Computed values

compound & space group & case & functional & remark & result \\
\hline
tetragonal SnO2(101) slab & P42/mnm, No. 136 & rutile structure, 15.9 Å thick slab, O-terminated on both sides, relaxed in a (1×1) surface cell, cleaved between atomic planes 1.03 Å apart, topmost O atom & r2SCAN & - & outward displacement from the bulk site 0.02 Å; lateral displacement from the bulk site 0.05 Å; Bader charge -1.20 e; shortest O-Sn distance 1.973 Å \\
cubic SrO(111) slab & Fm-3m, No. 225 & asymmetric Sr/O-terminated (1×1) slab, 17.9 Å thick, cut across a 1.49 Å interlayer gap and relaxed, top Sr atom of the Sr face & r2SCAN & may depend on the slab's thickness & outward displacement from the bulk site 0.05 Å; lateral displacement from the bulk site 0.00 Å; Bader charge 0.87 e; shortest Sr-O distance 2.542 Å; atomic magnetic moment 0.10 μB \\
orthorhombic IrSi(101) slab & Pnma, No. 62 & MnP-type lattice, b < a < c, 16.6 Å slab in a relaxed 1×1 cell, cleavage between atomic planes with 0.98 Å separation, both surfaces ending in Si, the Ir atom 0.33 Å deeper than the outermost atom & r2SCAN & - & outward displacement from the bulk site -0.04 Å; lateral displacement from the bulk site 0.05 Å; Bader charge -1.15 e; shortest Ir-Si distance 2.379 Å \\
cubic Al & Fm-3m, No. 225 & kink in a densely packed, square-faceted step of type A on the (111) facet, vicinal model: unreconstructed (659), interkink distance = 9.9 Å, terrace width = 9.4 Å, Al site average for coordination 7 within 3.41 Å & PBEsol & - & outward displacement from the bulk site (normal to the vicinal surface) -0.06 Å; mean change in its bond lengths from the bulk -1.2 % \\
CoSi2 & - & open ledge with line direction [11-2] on the (111)-oriented surface, bulk-terminated fluorite, vicinal (597) with 13.2 Å wide terraces capped by a full Si-Co-Si triple layer, one-triple-layer-high step, step termination ranked third by PBEsol energy with chemical potentials midway between their limits, lowest-coordinated atom 4-fold Co, Si-poor by 1 atom per step repeat, mean over Si sites with 9 neighbours inside 2.76 Å & PBEsol & - & outward displacement from the bulk site (normal to the vicinal surface) -0.07 Å; mean change in its bond lengths from the bulk -1.2 % \\
cubic BaZrO3(100) slab & Pm-3m, No. 221 & cubic perovskite structure, 16.8 Å slab, relaxed in the 1×1 cell, cut between atomic planes 2.10 Å apart, with Zr and O outermost on one side and Ba and O on the other, on the side cut with Zr and O outermost, for the Zr atom 0.03 Å below the outermost atom & r2SCAN & may depend on the slab's thickness & outward displacement from the bulk site -0.12 Å; lateral displacement from the bulk site 0.00 Å; Bader charge 2.60 e; shortest Zr-O distance 1.979 Å \\
cubic BeTe(111) slab & F-43m, No. 216 & relaxed 1×1 slab with Be and Te terminations, thickness 19.6 Å, interlayer spacing at the cut 2.45 Å, Te-terminated surface, Be at a depth of 0.96 Å from the outermost atom & r2SCAN & may depend on the slab's thickness & outward displacement from the bulk site 0.04 Å; lateral displacement from the bulk site 0.00 Å; Bader charge 1.50 e; shortest Be-Te distance 2.47 Å; atomic magnetic moment 0.00 μB \\
NiSi2 & - & open ledge with line direction [11-2] on the (111)-oriented surface, C1 (fluorite), unreconstructed, vicinal plane: (597), terrace: 13.3 Å wide with a complete Si-Ni-Si top layer, step: one layer high and stoichiometric, edge: most stable in PBEsol at the centre of the chemical potential window, lowest coordination number: 5 (Si), site: Ni with coordination number 6 within 2.80 Å & PBEsol & - & outward displacement from the bulk site (normal to the vicinal surface) -0.14 Å; mean change in its bond lengths from the bulk -2.0 %; centre of its occupied d states (relative to the Fermi level) -2.93 eV \\